{"compound": "free-standing Hf0.5Zr0.5O2 slab (parent phase: polar orthorhombic Pca21, orientation: (111), cation layers: 5)", "system": "polar axis c, Hf and Zr in alternate planes, with 4 HF taken up on each face per 45 Å² cell", "method": "r²SCAN+rVV10", "remark": "the same calculation in HSE06 missed its lab check; some molecules are loosely bound and turn easily; sensitive to the arrangement of H; the k-mesh can miss a band edge", "ionisation energy (from the bulk band edge, polarization's positive face) [eV]": 6.40}